Computed values

crystal; symmetry; theory; calculated minimum direct band gap [eV]
Hf₃GeO₈; P4̄3m, No. 215; DFT (PBE); 4.353